Pd$_{2}$CsF$_{5}$ in C2/c, monoclinic, neutral interstitial hydrogen (H$_{i}$), 32-atom cell, from the pure elements by SG4 (remark: doubtful: it includes the strain energy of another functional's geometry) => formation energy E$_{f}$ -0.61 eV
Al$_{4}$P$_{2}$AsSb in Amm2, orthorhombic, neutral antimony on the phosphorus site (SbP), 48-atom cell, from the pure elements by HSE06 (remark: doubtful: it includes the strain energy of another functional's geometry) => formation energy E$_{f}$ 0.94 eV
Pb$_{7}$Se$_{4}$Te$_{3}$ in Immm, orthorhombic, neutral lead on the selenium site (PbSe) (site 2 of 2), 28-atom cell, from the pure elements by r²SCAN => formation energy E$_{f}$ 2.88 eV
HfLaNO$_{2}$ in I2$_{1}$2$_{1}$2$_{1}$, orthorhombic, neutral nitrogen vacancy (VN), 30-atom cell, from the pure elements by PBEsol => formation energy E$_{f}$ 4.29 eV